Computed values

With MACE-MPA-0 (machine-learned potential), we obtain for a Bi-on-vanadium substitution (Bi_V) in trigonal CV2 (space group P-3m1) (substituted fraction x = 1/18) a substitutional energy of 4.7 eV.
With DFT-HSE06, we obtain for a Zr-on-Y substitution (Zr_Y) in rhombohedral Co3Y2Ge (space group R-3m) (substituted fraction x = 1/8) a substitutional energy of -0.3 eV.
With r²SCAN+rVV10, we obtain for a vanadium-on-Au substitution in L12-ordered CuAu3 (substituted fraction x = 1/24) (remark: doubtful: it includes the strain energy of another functional's geometry) a substitutional energy of 0.1 eV.
With TM, we obtain for a Te-on-Se substitution (Te_Se) (next to 3 W) in rhombohedral WTaS2Se2 (space group R3m) (substituted fraction x = 1/8) (remark: doubtful: it includes the strain energy of another functional's geometry) a substitutional energy of 0.8 eV.
Calculations on a Zr-on-vanadium substitution (Zr_V) in B2 RuV (space group Pm-3m) (substituted fraction x = 1/16) with DFT-r2SCAN yield a substitutional energy of -0.2 eV.
With r²SCAN+SOC, we obtain for a Ga-on-Al substitution (Ga_Al) in MoSi2-type AlAu2 (substituted fraction x = 1/16) (remark: doubtful: it includes the strain energy of another functional's geometry) a substitutional energy of 0.8 eV.
Calculations on a Ta-on-Zn substitution (Ta_Zn) in LN-type zinc tin trioxide (substituted fraction x = 1/8) with PET-MAD-S 1.6+D3(BJ) (machine-learned potential) yield a substitutional energy of -0.6 eV.
Calculations on an Au-on-Ge substitution (Au_Ge) in trigonal NbGe2 (niobium digermanide) (space group P3212) (substituted fraction x = 1/18) with vdW-DF-cx (remark: doubtful: it includes the strain energy of another functional's geometry) yield a substitutional energy of 0.8 eV.
With DFT (LDA), we obtain for a Ru-on-Pd substitution (Ru_Pd) in B2 InPd (substituted fraction x = 1/16) (remark: doubtful: it includes the strain energy of another functional's geometry) a substitutional energy of 1.2 eV.
Calculations on an As-on-P substitution (As_P) in orthorhombic Ni2PO5 (space group Fddd) (substituted fraction x = 1/4) with DFT-HSE06 (remark: doubtful: the cells may be in different spin or electronic states, so their differences needn't come from the stated change) yield a substitutional energy of 3.9 eV.
With DFT (LDA), we obtain for a W-on-Ca substitution (W_Ca) in triclinic CaGe2O5 (substituted fraction x = 1/4) (remark: doubtful: it includes the strain energy of another functional's geometry) a substitutional energy of 8.8 eV.
With DFT-PBEsol, we obtain for a Hg-on-In substitution (Hg_In) in rhombohedral InZn3Y4 (space group R-3m) (substituted fraction x = 1/4) a substitutional energy of -0.1 eV.